Simulation summary

compound	space group	case	method	remark	result
Bi₅LaO₉	Cm, No. 8	-	r2SCAN+rVV10 and r2SCAN	-	⟨ε_∞⟩ 5.90
CoSrOSe	P6₃mc, No. 186	absolute temperature 600 K	r²SCAN	-	size of cubic forces relative to harmonic forces in per cent for classical thermal motion 30; percentage contribution of four-phonon processes to the scattering of heat-carrying phonons 20; percent of lattice heat conduction due to interband phonon tunneling 3
NbCu₃Te₃Se	R3m, No. 160	electron transport	r2SCAN + SOC	The undoped crystal's own electrons and holes change the coefficient by 10 μV/K or more up to 10¹⁸ per cm³ at 900 K, and the second set's often at heavier doping and lower temperature too. Those values hang on the gap, and on giving electrons and holes the same relaxation time. r2SCAN usually makes a gap too narrow. HSE06 gives these bands a gap of 1.40 eV	Seebeck coefficient at 600 K and a carrier concentration of 1e+18 cm⁻³ -689 μV K⁻¹; Seebeck coefficient at 600 K and a carrier concentration of 1e+19 cm⁻³ -491 μV K⁻¹; Seebeck coefficient at 600 K and a carrier concentration of 1e+20 cm⁻³ -295 μV K⁻¹; Seebeck coefficient at 600 K and a carrier concentration of 1e+21 cm⁻³ -115 μV K⁻¹
demicheleite-(Cl) (BiSCl)	-	-	r2SCAN+rVV10	without LO-TO splitting	highest phonon wavenumber at q = 0 (without LO–TO splitting) 304 1/cm